Crystal  Symmetry  Case  Theory  Calculated bandgap [eV]
C4H6N4O3Se2  P-1, #2  at 1 GPa  r2SCAN+rVV10  3.2